Computed values

formula, symmetry, system, method, remark, result
"O3 adsorbed on hydroxylated rutile SnO2(110), with 4.7 terminal OH and 4.7 bridging OH per nm²", -, "coverage 0.78 per nm², intact", r²SCAN+rVV10, -, distortion energy of the surface on adsorption 0.02 eV; adsorbate distortion energy 0.00 eV; ΔE_int of the deformed adsorbate and slab -0.32 eV; adsorption energy contribution from nonlocal vdW correlation -0.14 eV; ZPE change on adsorption 0.03 eV; highest adsorbate harmonic frequency 1226 cm⁻¹
adsorbate-free Ru(0001), -, "C atom (bonded to H, 2 C and Ru; one of 3 alike) of intact adsorbed (2,4-dimethylpentadienyl)(ethylcyclopentadienyl)ruthenium, coverage 0.99 per nm²", PBEsol ΔSCF on r²SCAN+rVV10 geometries, "not checked against measurements; partly dissociated, with a bond stretched by over 18%", "core-level C 1s binding-energy shift (relative to C bonded to H, 2 C and Ru in gaseous Ru(EtCp)(dmpd), 1.43, 1.43 and 2.18 Å from its heavy neighbours, after adding the adsorbate-free surface's work function) -0.23 eV"
neutral aqueous hydrolysis of the Si–O linkage in a Si(NHSiH3)2(OH)-OSiH3 cluster representing silicon oxynitride, -, "3 further explicit waters, in pure water, associative path", PBE0-D3(BJ)/SMD//B3LYP-D4, this method missed its lab check; the change with temperature is unreliable, log10 of the pseudo-first-order Eyring rate constant per bond in s⁻¹ at 80 °C in pure water -0.8; log10 of the pseudo-first-order Eyring rate constant per bond in s⁻¹ at 160 °C in pure water -0.2
polar orthorhombic (Pca21) ZrO2 with Sr on 3.12% of the cation sites and W on 3.12% of the cation sites, -, "stress-free, one quasi-random Zr30SrWO64 cell", DFT-LDA, not checked against measurements, ε∞ (mean) 5.54
gas-phase dissociative ionization e⁻ + Si(CH2SiMe3)(OMe)3 → Si(OMe)3⁺ + CH2SiMe3 + 2 e⁻, -, -, ωB97M-V//ωB97X-D3(BJ), not checked against measurements, "Eth (thermochemical, 0 K) 10.27 eV"
gas-phase DI process e⁻ + Ru(OAc)3 → 2e⁻ + Ru(OAc)2⁺ + OAc, -, -, B2GP-PLYP-D3(BJ)//ωB97X-D3(BJ), not checked against measurements, "Eth (thermochemical, 0 K) 11.13 eV"
monoclinic hafnium(IV) oxide, -, "oxygen monovacancy (V_O), fourfold O site, charge +2, no free-carrier scattering, 1e20 defects/cm³, averaged over directions", HSE06 (partly with r²SCAN force constants) + T-matrix and Boltzmann transport, the same calculation in r2SCAN missed its lab check on dopants that give free carriers; the defect's scattering is probably a little low; the host's anharmonic force constants fit less well than usual; a lower structure may have been missed; this charge state may not be the stable one, κph at 300 K for a 20 nm phonon-boundary scattering length 4.49 W m-1 K-1; κph at 300 K for a 100 nm phonon-boundary scattering length 6.53 W m-1 K-1; κph at 300 K for a 1000 nm phonon-boundary scattering length 8.92 W m-1 K-1
clean copper (111) surface, -, "reaction tBuCOOH → C5H9O2* + H* (by C-H scission; tBuCOOH = pivalic acid), 0.88 nm² cell", rev-vdW-DF2//r²SCAN+rVV10, r2SCAN+rVV10 missed its lab check on barriers, "ETS − EIS, with the adsorbed state as initial state (IS) 1.68 eV; ETS − E(separated reactants) 1.09 eV"
F interstitial in amorphous In-Ga-Zn-O (In:Ga:Zn = 3:2:1), -, "at a site where it rests at charge -1 as a fluoride ion, with F bonded to In at 2.15 Å, In at 2.27 Å, Fermi level at the conduction band minimum, against ½F2", HSE06 hybrid DFT, a learned potential made the glass; not checked against measurements; one site in one model, energy required to form the defect in charge state -1 -3.09 eV
a-InGaZnO4 (cooling rate 3 K/ps), -, "O atom (neighbours Zn at 1.91 Å (which has 4 O), In at 2.07 Å (5 O), In at 2.07 Å (6 O); 2.41 Å from the defect) at interstitial H (charge 0; as H on metal; nearest metals Zn at 1.7 Å, Zn at 1.7 Å, Ga at 2.8 Å, In at 3.1 Å and In at 3.2 Å)", HSE06 on r²SCAN geometries, a learned potential made the glass; the structure isn't a minimum in HSE06; this form is never the stable one in HSE06, ¹⁷O isotropic hyperfine coupling constant -27.3 MHz; smallest-magnitude principal value of the ¹⁷O hyperfine tensor 1.5 MHz; ¹⁷O hyperfine tensor eigenvalue of second-largest magnitude 1.9 MHz; oxygen-17 principal hyperfine parameter A of largest magnitude -85.3 MHz
amorphous 2:2:1 indium-gallium-zinc oxide, -, "In atom (bonded to 6 O; 3.49 Å from the defect) at interstitial H (charge -1; as H on metal; nearest metals In at 1.9 Å, In at 2.0 Å, Ga at 2.6 Å, Ga at 3.1 Å and In at 3.1 Å)", r2SCAN meta-GGA, "not checked against measurements; a learned potential made the glass; usually not the lowest form at this charge; without the cell's charged background, about 0.2 eV higher per unit of positive charge; with the core hole its sign may differ", In 1s BE shift (initial state only) vs. mean In BE of the defect-free film -0.38 eV; initial-state indium 1s core-electron binding energy minus that of the same atom without the defect -0.56 eV
bare α-Al2O3(0001), -, "etch step (*Br)2(*O)3AlBr → the surface without it + AlBr3(g) (AlBr3 leaving; once the site has reacted with 3 HBr), 1.37 nm² cell", rev-vdW-DF2//r²SCAN+rVV10, not checked against measurements; other bonds change too; the products lie above the transition state; the saddle covers only part of the step, "effective barrier (largest energy rise from an earlier to a later state along the pathway, including desorption) 5.52 eV"
"RhF6 on Si-terminated MnP-type RhSi(011), axes b < a < c", -, -, detailed balance with unit sticking on r²SCAN+rVV10//rev-vdW-DF2, the same calculation in rev-vdW-DF2 missed its lab check on binding energies, log10 k_des (s⁻¹) at 200 °C -56.8; log10 k_des (s⁻¹) at 300 °C -44.2; log10 k_des (s⁻¹) at 400 °C -35.4
clean Si-Co-Si trilayer-terminated CoSi2(111), -, "N atom (bonded to 2 C and Si) of intact adsorbed SiH(NMe2)3, coverage 0.91 per nm²", r²SCAN ΔSCF on r²SCAN+rVV10 geometries, "not checked against measurements; at best metastable, as a reacted form is lower", "initial-state part of the N 1s shift (relative to N bonded to 2 C and Si in gaseous SiH(NMe2)3, after adding the adsorbate-free surface's work function) 3.02 eV"
amorphous 2:1:1 indium-gallium-zinc oxide, -, "In atom (bonded to 6 O; 3.04 Å from the defect) at interstitial H (charge -1; as a hydroxyl; nearest metals Ga at 2.4 Å, In at 2.5 Å, In at 2.6 Å, Zn at 2.7 Å and In at 3.0 Å)", HSE06 on r²SCAN geometries, "such values missed their lab check, which had only other elements; a learned potential made the glass; it may ionize in a larger cell; metals trap two of the electrons, and in HSE06 such forms are almost never as stable as charge +1", C_Q(¹¹⁵In) 202 MHz
Si at the Σ3 (112)[1-10] symmetric tilt grain boundary in fcc Ir, -, one solute atom per 0.72 nm², r2SCAN meta-GGA, this method missed its lab check, "solute binding energy at the most stable site relative to a substitutional site in bulk Ir, negative if bound -0.50 eV"
zinc-blende SiGe, -, "substitutional Cu on the Si site, an ordered alloy, charge 0, spin 1/2, about Cs symmetry, nucleus: Ge with 1 Cu at 2.39 Å and 3 Si at 2.39 to 2.40 Å, with the most spin", PBEsol on HSE06 geometries, "not the lowest state that a search found; not HSE06's ground state; probably depends on the cell's size; a mean over unlike nuclei or directions; sensitive to the k-mesh; rough, as it's sensitive to the k-mesh; the isotropic part lacks core polarization", ⁷³Ge Fermi contact hyperfine interaction -43.6 MHz; anisotropic ⁷³Ge hyperfine coupling constant b (A∥ = a + 2b) -8.23 MHz
bare RuAl (110) substrate, -, "Cl atom (bonded to Mo, and to Ru of the surface) of intact adsorbed MoOCl4, coverage 1.00 per nm²", RPBE ΔSCF on r²SCAN+rVV10 geometries, "not checked against measurements; at best metastable, as a reacted form is lower", Cl 2p3/2 CLS vs. Mo-bonded Cl in gas-phase MoOCl4 (WF of the adsorbate-free surface added) -2.73 eV
single N-for-O substitution in an amorphous oxide with cation composition In:Ga:Zn = 1:4:1, -, "at an O site originally bonded to Ga at 1.82 Å, Ga at 1.83 Å, Zn at 2.02 Å, Fermi level at the conduction band minimum, against ½N2 and ½O2", HISS, "a learned potential made the glass; not checked against measurements, and a related check on crystals missed; a single hole may be bound too weakly; one site in one model", energy required to form the defect in charge state 0 4.40 eV
the aqueous reaction H2O2 + SiF2(OH)(OSiH3) → SiF2(OH)(OOH) + SiH3(OH), -, "undissociated molecules at 1 mol/L in pure water, no explicit solvent", PBE0-D3(BJ)/SMD//B3LYP-D4, checked against only a few measurements, ΔG_rxn at 25 °C 38.0 kJ/mol
SiH2I2 adsorbed on Si(111)-(1×1)-H with monolayer H termination of the top Si atoms, -, "coverage 0.87 per nm², intact", ωB97M-V//r²SCAN+rVV10, not checked against measurements, Ead (negative values indicate attraction to the surface) -0.41 eV
dissociation of MoFCl4 into MoFCl3 and Cl in the gas phase, -, -, B2GP-PLYP-D3(BJ)//ωB97X-D3(BJ), not checked against measurements, bond dissociation energy D_0 2.21 eV
Cl substitution for Si at the Σ11 (113)[1-10] symmetric tilt GB in fluorite NiSi2, -, one solute atom per 0.72 nm², DFT (PBEsol), not checked against measurements, impurity segregation energy at the most favourable site with respect to a substitutional lattice site in bulk NiSi2 (negative = exothermic) -1.69 eV
SrTl2, P63/mmc, r2SCAN structure, HSE06 hybrid DFT, -, areal ballistic conductance for transport normal to the (0001) plane 0.156 ×10¹⁵ S/m²; areal ballistic conductance for transport normal to the (10-10) plane 0.166 ×10¹⁵ S/m²; areal ballistic conductance for transport normal to the (11-20) plane 0.168 ×10¹⁵ S/m²; areal ballistic conductance for transport normal to the (10-11) plane 0.167 ×10¹⁵ S/m²
zinc blende Al0.83Sc0.17N doped with 12.5% Y on the cation sites, -, "stress-free, one quasi-random Al34Sc8Y6N48 cell", r2SCAN meta-GGA, not checked against measurements, energy relative to the wurtzite phase 102.0 meV per formula unit
amorphous 1:3:2 indium-gallium-zinc oxide, -, "O atom (bonded to 1 In, 1 Ga and 1 Zn at 1.85 to 2.17 Å), defect-free, quenched sample 7", r²SCAN with semicore states, such values missed their lab check; a learned potential made the glass, oxygen-17 quadrupolar coupling C_Q 3.38 MHz
α-cristobalite SiO2(101) with 4.9 single silanols per nm², -, "band of the O-H stretch of OH bonded to Si (2 modes per cell) at the reacting site before the step Hf-O-H* + HfCl4 → Hf-O-HfCl3* + HCl (earlier: HfCl4 binds at O-H and loses Cl as HCl, then H2O replaces the grafted group's Cl with OH, releasing HCl (three times)), 1.6 nm² cell", r²SCAN+rVV10, such values missed their lab check in r2SCAN+rVV10, harmonic vibrational frequency of the band's lowest mode 3777 cm⁻¹; highest harmonic normal-mode frequency within the band 3795 cm⁻¹; ω_harm for an E-field along the surface normal 3791 cm⁻¹; ν̃_harm for in-plane polarised light 3784 cm⁻¹
Si–N bond cleavage in SiF3-NHSiH3 (a silicon nitride cluster model) by HF2⁻ with NH4⁺ in aqueous solution, -, "3 further explicit waters, etchant at 1 mol/L, its parts already together, associative path", PBE0-D3(BJ)/SMD//B3LYP-D4, this method missed its lab check, "complexation free energy at 25 °C (reactant complex minus separated reactants) 23.6 kJ/mol; free-energy difference at 25 °C (first intermediate, an adduct, minus separated reactants) -14.5 kJ/mol; G(TS2, 2 H transfers) − G(separated reactants) at 25 °C 6.1 kJ/mol; Gibbs free energy of the second intermediate (adduct) relative to the separated reactants at 25 °C -5.6 kJ/mol; G(TS3, Si-F forming) − G(separated reactants) at 25 °C 5.5 kJ/mol; ΔG(separated reactants → adduct IM3) at 25 °C -69.9 kJ/mol"
amorphous 2:1:2 indium-gallium-zinc oxide, -, "O atom (bonded to 1 In and 2 Zn at 1.90 to 2.06 Å), defect-free, quenched sample 4", r2SCAN meta-GGA, such values missed their lab check; a learned potential made the glass, oxygen-17 quadrupolar coupling C_Q 3.91 MHz; asymmetry parameter of the nuclear quadrupole interaction 0.69
dissociation of CClI3 into CClI2 and I in the gas phase, -, -, PBE0-D3(BJ)//ωB97X-D3(BJ), not checked against measurements, bond dissociation energy D_0 1.50 eV
atomic O adsorbed on Rh(111) precovered with 7.6 O per nm², -, 1.57 nm² cell, rev-vdW-DF2, the search may have missed a lower arrangement of the layer, "q_ads (Bader) -0.69 e; work function change upon adsorption, ΔΦ 0.06 eV; largest harmonic frequency of the adsorbed species 494 cm⁻¹"
"TiO2:Al (rutile, 2 Al_Ti + 1 V_O in 8 f.u.)", -, "lowest arrangement found, (101) film strained 50% of the way to the lattice of IrO2, space group P1, the ideal rutile cell's axes", PBEsol on r²SCAN+rVV10 geometries, not checked against measurements, mean Z*aa(Al) 3.47 e; average Al Born charge Z* parallel to b 3.43 e; mean Born effective charge Z*cc of Al 3.51 e; mean Z*aa(Ti) 5.24 e; average Ti Born charge Z* parallel to b 5.16 e; mean Born effective charge Z*cc of Ti 6.38 e